DFT results

formula & symmetry & system & theory & remark & result & experiment \\
\hline
Ca2Y2CAs2 & P-6m2 & - & DFT-PBE & - & density of states N(E) averaged over approximately E$_F$ ± 0.4 eV 0.167 states/eV per atom; G$_{VRH}$ 23.80 GPa; Hill-averaged Young's modulus 62.93 GPa; second-order elastic constant C$_{11}$ 91.11 GPa; second-order elastic constant C$_{12}$ 58.46 GPa; second-order elastic constant C$_{13}$ 29.78 GPa & - \\
Heusler MnNi2Sn & Fm-3m & (110) surface, 8.4 Å film & DFT (r2SCAN) & - & density of states N(E) averaged over approximately E$_F$ ± 0.2 eV 0.569 states/eV per atom; spin polarisation of the electronic states near the Fermi level -31.36 %; maximum atom-resolved spin moment 3.987 μB & - \\
MgCd3SSeTe2 & Pmm2, #25 & - & DFT-PBEsol & - & electron band mass 0.10 m0 & - \\
skippenite (Bi2Se2Te) & R-3m & sheet, 1 layer & DFT-PBEsol & - & electron affinity χ 4.60 eV & - \\
trigonal Al$_2$NP(11-20) surface & P3m1, trigonal & 7.0-Å-thick slab & DFT (LDA) & - & VBM depth below vacuum 5.40 eV & - \\
CrBr$_2$Cl & - & 2D slab & DFT (r2SCAN) & doubtful: it includes the strain energy of another functional's geometry & enthalpy of formation -1.31 eV atom⁻¹ & - \\
disilicon dinitride oxide & - & (110)-oriented film, approximately 9 Å thick, with P on the outermost N sites & DFT (LDA) & - & calculated minimum direct band gap 1.932 eV & - \\
orthorhombic InGaAlAs$_3$(0 1 0) surface & Imm2, orthorhombic & 6.2-Å-thick slab & PBE0@PBE & - & VBM depth below vacuum 5.76 eV & - \\
orthorhombic TiVO$_4$(0 1 0) surface & Pmn2$_1$, orthorhombic & 3.7-Å-thick slab & DFT-PBE & - & maximum atom-resolved spin moment 0.550 μB & - \\
monoclinic ordered MnSi$_{0.5}$Ge$_{0.5}$(0 0 1) surface & P2$_1$, monoclinic & 9.2-Å-thick slab & DFT-PBE & - & nearest-neighbor distance averaged over all atoms 2.351 Å; film thickness t from the outermost nuclear positions 8.575 Å; minimum distance between any two atoms 2.274 Å & - \\
rock-salt NaF & Fm-3m & (001) surface, 13.9 Å film & DFT (LDA) & - & calculated minimum direct band gap 5.808 eV & bulk NaF (NaCl structure, Fm-3m): band gap = 11.6 eV \\
trigonal InAl$_2$P$_3$(11-20) surface & P3m1, trigonal & 8.0-Å-thick slab & PET-OMAD-S+D3(BJ) (machine-learned potential) & - & surface formation energy 1.13 J m⁻² & - \\
rhombohedral GaAlNAs & R3m, rhombohedral & - & DFT-PBE & - & density of states N(E) averaged over approximately E$_F$ ± 0.4 eV 0.143 states/eV per atom & - \\
tetragonal Ca$_2$CuO$_2$Br$_2$ & I4/mmm, tetragonal & 2D slab, N = 2 layers & PBE+D3(BJ) & - & E$_{vac}$ − E$_F$ 5.47 eV & - \\
zinc-blende cadmium selenide(1 1 0) surface & - & 10.8-Å-thick slab & DFT-PBEsol & - & electron affinity χ 4.44 eV & CdSe (wurtzite, P63mc): electron affinity = 4.95 eV (300 K) \\
orthorhombic TaMo(0 1 0) surface & Cmmm, orthorhombic & 9.3-Å-thick slab & DFT-PBE & - & nearest-neighbor distance averaged over all atoms 2.740 Å; film thickness t from the outermost nuclear positions 6.996 Å; minimum distance between any two atoms 2.713 Å & - \\